ZnSnAsP (Cc, monoclinic) by derived from HSE06, and from the study of doping limits (r2SCAN+rVV10, against HSE06's band edges) -> span between the two doping limits 1.28 eV
chalcopyrite BeSnAs2 (I-42d, tetragonal) by derived from HSE06, and from the study of doping limits (r2SCAN, against HSE06's band edges) -> span between the two doping limits 1.61 eV
ordered Cd0.8Zn0.2Se (R3m, rhombohedral) by derived from HSE06, and from the study of doping limits (r2SCAN+rVV10, against HSE06's band edges) -> span between the two doping limits 2.45 eV
CuAu-I ordered InGaAs2 (P-4m2) by derived from HSE06, and from the study of doping limits (r2SCAN, against HSE06's band edges) -> span between the two doping limits 2.19 eV
Cu2ZnSiTe4 (I-4) by derived from HSE06, and from the study of doping limits (r2SCAN, against HSE06's band edges) -> span between the two doping limits 0.53 eV
Sc2SnTe4 (C2/m) by derived from HSE06, and from the study of doping limits (r2SCAN+rVV10, against HSE06's band edges) -> span between the two doping limits 0.38 eV
CuZn2GaTe4 (I-42m) by derived from HSE06, and from the study of doping limits (r2SCAN, against HSE06's band edges) -> span between the two doping limits 0.80 eV
Lu2Se3 (lutetium(III) selenide) (Fddd, orthorhombic) by derived from HSE06, and from the study of doping limits (r2SCAN, against HSE06's band edges) -> span between the two doping limits 2.71 eV
RbEr2Cu3Se5 (Cmcm, orthorhombic) by derived from HSE06, and from the study of doping limits (r2SCAN+rVV10, against HSE06's band edges) -> span between the two doping limits 0.85 eV
NaMgSb (P4/nmm, tetragonal) by derived from HSE06, and from the study of doping limits (r2SCAN, against HSE06's band edges) -> span between the two doping limits 1.93 eV
ordered Mg0.5Zn0.5Te0.5Se0.5 (R3m, rhombohedral) by derived from HSE06, and from the study of doping limits (r2SCAN+rVV10, against HSE06's band edges) -> span between the two doping limits 2.63 eV
ordered CdSiSb0.5As1.5 (C2, monoclinic) by derived from HSE06, and from the study of doping limits (r2SCAN+rVV10, against HSE06's band edges) -> span between the two doping limits 1.43 eV
MgHgSeS (R3m) by derived from HSE06, and from the study of doping limits (r2SCAN+rVV10, against HSE06's band edges) -> span between the two doping limits 1.79 eV
chalcopyrite ZnSiAs2 (I-42d) by derived from HSE06, and from the study of doping limits (r2SCAN, against HSE06's band edges) -> span between the two doping limits 1.71 eV
CuBe2GaTe4 (I-42m, tetragonal) by derived from HSE06, and from the study of doping limits (r2SCAN, against HSE06's band edges) -> span between the two doping limits 0.85 eV
Ge3Te2Se (P-3m1, trigonal) by derived from HSE06, and from the study of doping limits (r2SCAN+rVV10, against HSE06's band edges) -> span between the two doping limits 0.72 eV